First-principles data

formula  system  method  result
polar Pca2₁ phase of Hf<sub>0.5</sub>Zr<sub>0.5</sub>O<sub>2</sub> with 6.25 cat.% La and compensating vacancies on 1.56% of O sites  (111) layer biaxially strained by -1%, one Hf<sub>15</sub>Zr<sub>15</sub>La<sub>2</sub>O<sub>63</sub> quasirandom cell, no configurational averaging  r²SCAN+rVV10  effective number of nearest neighbors of La 6.6; mean bond distance of La to its bonded neighbours 2.387 Å; effective number of nearest neighbors of Hf 6.7; mean bond distance of Hf to its bonded neighbours 2.126 Å; effective number of nearest neighbors of Zr 6.6; mean bond distance of Zr to its bonded neighbours 2.135 Å
antipolar orthorhombic (Pbca) HfO2 with La on 6.25% of the cation sites, Gd on 6.25% of the cation sites and compensating vacancies on 3.12% of the O sites  stress-free, one quasi-random Hf28La2Gd2O62 cell  r²SCAN+rVV10  effective number of nearest neighbors of La 6.4; mean bond distance of La to its bonded neighbours 2.393 Å; effective number of nearest neighbors of Hf 6.6; mean bond distance of Hf to its bonded neighbours 2.129 Å; effective number of nearest neighbors of Gd 6.6; mean bond distance of Gd to its bonded neighbours 2.313 Å